{"formula": "ScAlRh2", "sg": "Fm-3m", "xc": "PBEsol+DMFT", "largest screened d-shell local moment in the paramagnetic phase [Bohr magnetons]": 0.000, "highest instantaneous on-site magnetic moment of the d electrons [Bohr magnetons]": 1.168, "quasiparticle mass enhancement": 1.033}
{"formula": "FeTe", "sg": "P63/mmc", "xc": "PBEsol+DMFT", "largest screened d-shell local moment in the paramagnetic phase [Bohr magnetons]": 2.113, "highest instantaneous on-site magnetic moment of the d electrons [Bohr magnetons]": 2.499}